First-principles data

Within r2SCAN+rVV10, Ruddlesden-Popper Sr3Zr2O7 (stress-free) (remark: not checked against measurements) is found to have an energy relative to 2 perovskite SrZrO3 + 1 rock-salt SrO of 129.3 meV per formula unit.